CoFePt (space group P3m1, no. 156)
functional: DFT-PBE
E_f: -0.01 eV per atom